## VCr3B2 [Fmm2, orthorhombic]
RPA@r²SCAN results
remark: doubtful: the cell and its end members may not have kept one structure
energy of mixing from Cr2B and V2B in the I4/mcm structure: -3.359 meV/atom